Computed values

compound, space group, case, functional, result
ZnSiO3, #61, -, hybrid DFT (HSE06), calculated energy band gap 5.5 eV
Sc2CO, #166, (10-17)-oriented surface, r²SCAN+rVV10, surface energy γ 1.8 J m-2